DFT results

PET-OMat-S (machine-learned potential) gives orthorhombic TaVAsP (Imm2) a bulk modulus of 172 GPa.

PET-OMat-S+D3(BJ) (machine-learned potential) predicts that K4BaSnSe2Te2 (Pm) has a bulk modulus of 11 GPa.

rVV10 gives rhombohedral CaAgSeI (R-3m) a bulk modulus of 28 GPa.

PET-OMat-S (machine-learned potential) gives tetragonal CaPd2SiAs (I4mm) a bulk modulus of 97 GPa.

MACE-MPA-0 (machine-learned potential) gives cubic AlVO4 (F-43m) a bulk modulus of 94 GPa.

PBEsol predicts that orthorhombic VPd2 (Cmcm) has a bulk modulus of 213 GPa.

PBEsol predicts that ZrTiSi2 (Pmn21) has a bulk modulus of 153 GPa.

PBEsol gives tetragonal Cu4HfTe4 (I-42m) a bulk modulus of 62 GPa.

WC gives cubic RhNiP (F-43m) a bulk modulus of 230 GPa.

PET-OMat-S (machine-learned potential) predicts that trigonal Pt9AlGa2 (P-3m1) has a bulk modulus of 210 GPa.

SevenNet-0 (machine-learned potential) predicts that orthorhombic Hg3Zn2Se2Te3 (Imm2) has a bulk modulus of 40 GPa.

PET-OMAD-S+D3(BJ) (machine-learned potential) predicts that trigonal Sr3S2Te (P-3m1) has a bulk modulus of 50 GPa.

PET-OMAD-S (machine-learned potential) gives tetragonal Ti3NbW2Al2 (I4mm) a bulk modulus of 149 GPa.

MACE-MPA-0 (machine-learned potential) predicts that cubic Ba2NbSnO6 (Fm-3m) has a bulk modulus of 84 GPa.

HSE06+D3(BJ) gives Sc2CF2 (P-3m1) a bulk modulus of 88 GPa.

PET-OMat-S (machine-learned potential) predicts that orthorhombic ReCrB2 (Amm2) has a bulk modulus of 311 GPa.

HSE06 predicts that tetragonal K2LiIrCl6 (I4/m) has a bulk modulus of 25 GPa.

PBEsol predicts that rhombohedral Mg2CdSnS4 (R3m) has a bulk modulus of 75 GPa.

PBEsol predicts that orthorhombic Ca2ThS4 (Cmmm) has a bulk modulus of 40 GPa.

SevenNet-l3i5 (machine-learned potential) gives rhombohedral Mg2Co3Ga (R-3m) a bulk modulus of 104 GPa.

PBEsol predicts that tetragonal TiGeO4 (I-4m2) has a bulk modulus of 193 GPa.

PBEsol gives trigonal LiBaZnF6 (P312) a bulk modulus of 51 GPa.

rev-vdW-DF2 gives LiSnSb (P3m1) a bulk modulus of 24 GPa.

MACE-MPA-0+D3(BJ) (machine-learned potential) predicts that K4Sr4AsPBi2 (I4mm) has a bulk modulus of 19 GPa.

LDA gives tetragonal Ti2Au (I4/mmm) a bulk modulus of 163 GPa.

PET-MAD-S 1.6 (machine-learned potential) predicts that tetragonal ordered Sn0.25Ge0.75Te2 (P-4) (remark: doubtful: it relaxed to a cell whose proportions differ from the given one's by over 8%) has a bulk modulus of 15 GPa.

PET-MAD-S 1.6 (machine-learned potential) gives In5AsSb4 (I-4m2) a bulk modulus of 46 GPa.

rVV10 gives trigonal HfZr4S3Se7 (P3m1) a bulk modulus of 37 GPa.

PBEsol predicts that trigonal Ba2MgH6 (P-3m1) has a bulk modulus of 43 GPa.

PBEsol predicts that orthorhombic Fr2CaTe2 (Ibam) has a bulk modulus of 14 GPa.

SevenNet-0 (machine-learned potential) predicts that orthorhombic Y2InGe (Amm2) has a bulk modulus of 63 GPa.

PBEsol gives Cd4ZnO5 (I4) a bulk modulus of 142 GPa.